Computed values

Eu2O2Se (P-3m1) by r²SCAN => lowest ω_opt(Γ) (< 0 if imaginary) 98.24 cm^-1
cristobalite-type NOP (I212121), +1% equibiaxial strain in (010) by HSE06 => cell volume per atom 12.9 Å^3/atom
cubic aluminum nitride (F-43m), +4.5% uniaxial strain parallel to [001] by PBEsol => E_strain 12.63 meV/atom, uniaxial stress (tension positive) 9.244 GPa
tetragonal Ag2BaY (P4/mmm) by vdW-DF-cx => D(E) averaged from about 0.4 eV below to about 0.4 eV above EF 0.783 states/eV per atom
Cs2SiCl5I (I4mm) by AM05 => enthalpy of formation -1.63 eV/atom
trigonal AlAs2Ga3Sb2 (P3m1) by HSE06 => theoretical minimum direct energy gap 0.217 eV
Na2LiInBr2Cl4 (P1) by vdW-DF-cx (remark: doubtful: it includes the strain energy of another functional's geometry) => energy relative to the composition-weighted average of Na2LiInBr6 and Na2LiInCl6 in their R3 forms -0.004 meV/atom
cubic Cs2KP (Fm-3m) by LDA => theoretical minimum direct energy gap 0.930 eV
HgZn2SeTe2 (Imm2), +0.5% uniaxial strain along [010] by HSE06 => cell volume per atom 29.1 Å^3/atom
trigonal Mo3S4Se2TaTe2 (P3m1) by HSE06+D3(BJ) => D(E) averaged from about 0.4 eV below to about 0.4 eV above EF 0.234 states/eV per atom
cubic Li3NaS4Ti (P-43m) by PBEsol (remark: doubtful) => me* 1.72 m0
trigonal LaYO3 (lanthanum yttrium oxide) (P-3m1), P = 2.5 GPa by GW (G₀W₀@r2SCAN) => theoretical band gap 5.51 eV
tetragonal Cs2WO4 (cesium tungstate) (I-42m) by MACE-MPA-0 (machine-learned potential) => cell volume per atom 33.6 Å^3/atom
corundum vanadium(III) oxide (R-3c), -1% equibiaxial strain in (11-20) by r²SCAN => D(E) averaged from about 0.2 eV below to about 0.2 eV above EF 0.500 states/eV per atom, spin polarization P close to the Fermi level 100 %, highest spin moment of any atom 1.646 Bohr magnetons [measured: unstrained V2O3 (R-3c): ordered moment 1.2 μB (for V)]
tetragonal La2PdSn (P4/mmm) by vdW-DF-C09 => D(E) averaged from about 0.4 eV below to about 0.4 eV above EF 0.874 states/eV per atom
WCo3Al2 (P4/mmm), +1.5% biaxial strain in the (001) plane, other dimensions held by r²SCAN => D(E) averaged from about 0.2 eV below to about 0.2 eV above EF 0.438 states/eV per atom, E_strain 8.906 meV/atom, avg. in-plane stress (+ = tension) 7.794 GPa